DFT results

r²SCAN predicts that the (311) surface of ScNi2Ge in Fm-3m (no spin) (remark: perhaps lowered by a distortion) has a surface energy of 1.56 J/m².
r2SCAN+U+rVV10 gives a (001)-oriented inverse spinel Fe2NiO4 surface in Imma (remark: may be polar) a surface energy of 1.78 J/m².
r²SCAN predicts that a (211)-oriented cubic Co7Fe surface in Fm-3m has a surface energy of 2.71 J/m².
r²SCAN predicts that a (211)-oriented cubic ThCa6O8 surface in Fm-3m has a surface energy of 0.99 J/m².
r2SCAN+rVV10 predicts that the (001) surface of Ga3AlN4 in Pm has a surface energy of 2.11 J/m².
r²SCAN gives the (30-31) surface of Mn3Pt in P63/mmc a surface energy of 1.68 J/m².
r²SCAN gives a (10-11)-oriented rhombohedral Mo2W3Nb2 surface in R-3m a surface energy of 3.29 J/m².
r²SCAN gives a (111)-oriented orthorhombic Ti3HfSi2 surface in Fmm2 a surface energy of 2.24 J/m².